According to HISS, a regular silicon-silicon bond near the interface of SiO2 with (001) silicon (structural model 3) (1.6 Å into the Si from interface 1, total charge 0, reaction: Si-Si + H2S → Si-SH + H-Si) (remark: one path at one site in one model; an end point may not be fully relaxed; the products have a lower arrangement; not checked against measurements) has an energy change from the isolated neutral site and gaseous H2S to the final state of 2.06 eV.

According to RPA@PBEsol//r2SCAN+rVV10, the reaction HF(g) → HF(surface, split or whole) on α-quartz SiO2(10-10) with 7.6 vicinal silanols per nm², after adsorbing 0.8 HF per nm² (1.31 nm² cell) (remark: not checked against measurements) has a mean reaction energy between zero coverage and this coverage of -0.71 eV.

At the r2SCAN on HSE06 geometries level, a fluorine substitutional on oxygen paired with a hydrogen interstitial (F_O–H_i) in cubic yttrium sesquioxide (charge -1, spin 1/2, about C1 symmetry, nucleus: O with 4 Y at 2.22 to 2.30 Å, 4.05 Å from the atom with the most spin) (remark: the sign means little, as η is near 1) shows a ¹⁷O CQ of 0.92 MHz.

According to optB86b-vdW on r2SCAN geometries, a palladium substitutional on carbon (Pd_C) in ZrC (zirconium(IV) carbide) (space group Fm-3m) (rich limits set by the pure elements or spontaneous vacancies, ignoring other compounds) (remark: not checked against measurements) has a dissolution energy of Pd from bulk Pd (Zr-rich) of 2.28 eV and a dissolution energy of Pd from bulk Pd (C-rich) of 3.47 eV.

According to HSE06, a zirconium substitutional on hafnium paired with a zirconium substitutional on hafnium (Zr_Hf–Zr_Hf) in HfO2 (hafnium(IV) oxide) (space group Pca21) (charge -1, spin 1/2, about C1 symmetry, nucleus: Zr with 7 O at 2.08 to 2.27 Å, part of the defect and with the most spin) (remark: not checked against measurements; the electron may be partly the host's own) has a quadrupole interaction constant eQV_zz/h for zirconium-91 of 26.6 MHz and a quadrupolar asymmetry parameter ηQ of 0.35.

At the r2SCAN+rVV10 level, the band of the skeletal bend at CH bonded to two C and Co (mixed with the antisymmetric Co-C stretch of CH bonded to two C and Co; 2 modes per cell) at the reacting site after the step CoCp(CO)2 → Co(C5H5)(CO)* + CO* on clean Rh(111) surface (1.0 nm² cell) (remark: not checked against measurements; the product may have lower forms) shows an IIR per cell (E ⊥ surface) of 0.6 km/mol.

At the r2SCAN molecular dynamics level, the recoil ejection of MoF from the surface of surface obtained by adding 7.2 F atoms per nm² to bare Mo(110) (kick along the outward normal to the group MoF as a whole with ligands that it shared with its neighbours, which has 10 Mo-Mo, 1 Mo-F and 2 F-Mo bonds to the surface and whose Mo lies 1.40 Å below the highest atom, 0.84 nm² cell at 0 K, one trajectory after a recoil of 9.206 eV) shows a height gain of the MoF after 14.59 fs of 0.55 Å, a height gain of the MoF after 30.01 fs of 1.06 Å, a height gain of the MoF after 47.19 fs of 1.55 Å, a height gain of the MoF after 65.82 fs of 2.01 Å, a height gain of the MoF after 90.7 fs of 2.52 Å and a height gain of the MoF after 120.12 fs of 3.01 Å.

According to PBE0-D3(BJ)/SMD//B3LYP-D4, the aqueous cleavage of the Sn-O bond of Sn(CH3)2(OH)-OSn(OH)2CH3 (a cluster model of a tin-oxo resist) by H2O2 (keeping its O-O bond) (3 further explicit waters, etchant at 1 mol/L, a path on which the metal first binds the new group) (remark: this method missed its lab check; no saddle was found, so a constrained structure stands in for it; includes the metal's uptake of water; the metal may hold too few waters; forms with a further bridge, which can be much lower, were left out) has a G_rel(TS2) at 25 °C (Sn–O bond rupture, isolated reactants = 0) of 13.0 kJ/mol.

At the r2SCAN level, 3C-SiC (space group F-43m) doped with 1.5×10²¹ cm⁻³ Cd occupying 3.12% of the Si sites (periodic array of neutral dopants, at the undoped r2SCAN lattice, no spin-orbit coupling) (remark: not checked against measurements; the valence band edge is ill-defined) shows an energy of the lowest majority-spin VBM-derived level relative to the undoped VBM of -0.377 eV, a spectral weight, lowest split VBM level (majority spin) of 43 %, a change in energy with doping of the next-to-lowest level split from the top of the valence band, for majority spin of 0.260 eV and a spectral weight of the second-lowest VBM-derived level (majority spin) of 51 %.

At the HSE06 level, Zn on Si's site next to interstitial F in diamond cubic Si (space group Fd-3m) (net spin 2 μB at charge +1 and 1 μB at charge 0) (remark: the spin is unsure; such barriers missed their lab check, and real ones can be far lower) shows a height of the crossing point above the initial-state minimum in the configuration coordinate diagram, hole capture at q = 0 of 0.02 eV.

According to rev-vdW-DF2 on r2SCAN+rVV10 geometries, Pt adatom on free-standing 1H-phase MoS2 monolayer under 4% biaxial tension with a top-face and a bottom-face S vacancy placed as close as possible (remark: the same calculation in r2SCAN+rVV10 missed its lab check) has an adsorption energy at the most stable site, relative to the isolated atom (positive = bound) of 5.89 eV and an energy of the most strongly bound site measured from the adatom state on the pristine sheet of -2.53 eV.

At the rev-vdW-DF2 level, the reaction Ru(Me-amd)2(CO)2* → Ru(Me-amd)(CO)2* + Me-amd* on Ru(10-15) precovered with 10.6 B per nm² (1.69 nm² cell, Me-amd: N,N'-dimethylacetamidinate) (remark: this method missed its lab check on clean surfaces' barriers; the surface itself rearranges; a bond is so stretched that an adsorbate may be little more than its pieces; the search may have missed a lower arrangement of the layer; only an estimate, as no saddle converged) shows a forward barrier Ea,fwd, referenced to the adsorbed reactant of 0.23 eV.

According to optB88-vdW//rev-vdW-DF2, SiH4(ad) → SiH3(ad) + H(ad) on Co/Si-terminated CoSi(100) precovered with CH2CHCH2 at 3.4 × 10¹⁴ cm⁻² (1.17 nm² cell) (remark: the same calculation in rev-vdW-DF2 missed its lab check on clean surfaces' barriers; the layer rearranges into a higher form than its reference, and a lower one may exist; the clean surface's value is doubtful) has a transition-state energy relative to that on the clean surface, both referenced to the gas phase of 0.36 eV.

According to HSE06 on r2SCAN geometries, an O atom (bonded to 3 Ga; 3.82 Å from the defect) at interstitial H (charge -1; as H on metal; nearest metals Ga at 1.9 Å, In at 1.9 Å, Ga at 3.0 Å, Ga at 3.2 Å and Ga at 3.5 Å) in amorphous In-Ga oxide (In:Ga = 1:5) (remark: such values missed their lab check; a learned potential made the glass; usually not the lowest form at this charge) has a ¹⁷O QCC (C_Q) of 4.94 MHz.

At the ωB97M-V//ωB97X-D3(BJ) level, the reactant complex (RC) of the silylation ReCl5(g) + SiHCl3(g) → Re(SiCl3)Cl4(g) + HCl(g) (triplet) (remark: not checked against measurements; strong spin-orbit coupling is left out) shows a ΔH_298 with respect to the isolated reactants of -11.3 kJ/mol.

At the r2SCAN level, Cl on S's site next to interstitial H in 2H-WS2 (space group P63/mmc) (2H polytype, at the measured lattice, charge -1, Cs symmetry, local vibrational mode: the 2nd highest of 5) shows a harmonic vibrational wavenumber of 1344 cm^-1 and a harmonic wavenumber with deuterium substituted for the hydrogen atom of the defect of 955 cm^-1.